Computed values

Within rVV10, Si₈C₇Ge in Pm is found to have an electronic density of states near the Fermi level (within about 0.4 eV) of 0.077 states/eV per atom.
Hf₂ZrAl in Pmm2 was studied in r2SCAN, where its electronic density of states near the Fermi level (within about 0.4 eV) equals 0.835 states/eV per atom.
Within PBEsol, nickel incorporated on the palladium sublattice (site 2 of 3) in Y₃Pd₄ in R-3 (1 in 16) is found to have an electronic density of states near the Fermi level (within about 0.4 eV) of 0.518 states/eV per atom.
A neutral V vacancy in Pt2Mo-type VNi2 in Immm (27-atom cell) was studied in PBEsol, where its electronic density of states near the Fermi level (within about 0.4 eV) equals 0.980 states/eV per atom.
Si substituting for Al in B2 IrAl in Pm-3m (1 in 16) was studied in LAK (remark: doubtful), where its electronic density of states near the Fermi level (within about 0.4 eV) equals 0.302 states/eV per atom.
Within PBE, the (10-10) surface of hexagonal close-packed zinc (6.8 Å film) (remark: doubtful) is found to have an electronic density of states near the Fermi level (within about 0.4 eV) of 0.338 states/eV per atom.
Within rev-vdW-DF2, Cd₂SbAuTe₅ in P3m1 is found to have an electronic density of states near the Fermi level (within about 0.4 eV) of 0.436 states/eV per atom.
Within PBE, IrPt₇ in Cmmm is found to have an electronic density of states near the Fermi level (within about 0.4 eV) of 1.458 states/eV per atom.
Within PBE, a neutral vacancy on the oxygen sublattice (next to 2 Ti and 1 V) in TiVO₄ in Cmmm (24-atom cell) is found to have an electronic density of states near the Fermi level (within about 0.4 eV) of 0.470 states/eV per atom, a spin polarization near the Fermi level of 83.70 %, a net spin magnetisation per cell of 5.997 μ_B and a largest local magnetic moment (spin contribution) of 1.400 μ_B.
Within revPBE, a neutral vacancy on the sulfur sublattice (site 2 of 4) in NbW₃S₈ in P-6m2 (36-atom cell) (remark: doubtful: the average over energy may be far from the value at the Fermi level itself, and can even change the other way) is found to have an electronic density of states near the Fermi level (within about 0.4 eV) of 0.206 states/eV per atom.
P substituting for Si (site 1 of 4) in CSi4 in C2/m (12.5% P) was studied in RPBE, where its electronic density of states near the Fermi level (within about 0.4 eV) equals 0.301 states/eV per atom.
Hf2ZrTiS2Se6 in Cm was studied in rev-vdW-DF2, where its electronic density of states near the Fermi level (within about 0.4 eV) equals 0.184 states/eV per atom and its formation energy referenced to the C2/m phases of HfZrSSe₃ and HfTiSSe₃ equals 4.018 meV/atom.
Ga₃AlAsSb₃ in P3m1 was studied in LDA (VWN), where its electronic density of states near the Fermi level (within about 0.4 eV) equals 0.062 states/eV per atom.
Nitrogen incorporated on the carbon sublattice (next to 3 Hf and 3 Nb) in TiHfNbC₃ in P3m1 (8.33% N) was studied in PBE, where its electronic density of states near the Fermi level (within about 0.4 eV) equals 0.253 states/eV per atom.
Within PBEsol, BaSrCa₈ in P4/m is found to have an electronic density of states near the Fermi level (within about 0.4 eV) of 1.270 states/eV per atom.
Si₂CGe in P3m1 was studied in r2SCAN, where its electronic density of states near the Fermi level (within about 0.4 eV) equals 0.212 states/eV per atom.
Within PBE, W substituting for As in Cu3AsSe4 in I-42m (1 in 4) is found to have an electronic density of states near the Fermi level (within about 0.4 eV) of 0.387 states/eV per atom.
Within PBE, antimony incorporated on the selenium sublattice (site 3 of 4) in WMoSe₂Te₂ in Pm (6.25% Sb) is found to have an electronic density of states near the Fermi level (within about 0.4 eV) of 0.305 states/eV per atom.
A neutral titanium antisite on the ruthenium site in B2 TiRu in Pm-3m (32-atom cell) was studied in revTPSS, where its electronic density of states near the Fermi level (within about 0.4 eV) equals 0.473 states/eV per atom.
Within PW91, I substituting for Te in PdTeSe in P3m1 (11.1% I) is found to have an electronic density of states near the Fermi level (within about 0.4 eV) of 0.436 states/eV per atom.
Within PBEsol, AuAl in P21/m is found to have an electronic density of states near the Fermi level (within about 0.4 eV) of 0.261 states/eV per atom.
Pt₂SSe₂Te in P3m1 was studied in r2SCAN+D3(BJ) (remark: doubtful), where its electronic density of states near the Fermi level (within about 0.4 eV) equals 0.235 states/eV per atom.
A neutral germanium antisite on the carbon site (site 2 of 5) in Si₆C₅Ge in P1 (24-atom cell) was studied in PBE+D3(BJ), where its electronic density of states near the Fermi level (within about 0.4 eV) equals 0.078 states/eV per atom.
HfAgGa₂ in P4/mmm was studied in PBE, where its electronic density of states near the Fermi level (within about 0.4 eV) equals 0.351 states/eV per atom.